Compound & Case & Functional & Remark & Interlayer separation measured between the facing planes of atoms [Å] \\
\hline
antiparallel bilayer of MoSi2N4 in AbBcBbA BaAcAaB stacking & stacking written from the bottom layer up, anion sites capitalized & rev-vdW-DF2 & not checked against measurements; sensitive to the choice of valence shells & 2.895 \\